First-principles data

disordered RuO2 layer on Ru(0001), with 3.8 OH per nm² (a model of ruthenium's native oxide), reaction pyridine → C5H4N* + H* (by C-H scission), 1.57 nm² cell / r²SCAN+rVV10 (remark: this method missed its lab check on barriers; one patch of a glass that a learned potential made) / ETS relative to the separated reactants: -0.08 eV